At the r2SCAN+rVV10 level, the reaction Ru(EtCp)2 → C14H17Ru* + H* (by C-H scission; Ru(EtCp)2 = bis(ethylcyclopentadienyl)ruthenium) at a full inhibitor layer of 1,3-dimethylimidazol-2-ylidene (bound by IMe → C5H7N2* + ½ H2; 3.4 per nm²) on clean Cu(111) (1.48 nm² periodic slab model) (remark: an unconfirmed saddle; the inhibitors move aside, over an unknown barrier) shows an atoms-in-molecules (AIM) charge of the reacting C atom at the transition state of -0.17 e and an atoms-in-molecules (AIM) charge of the reacting H atom at the transition state of -0.12 e.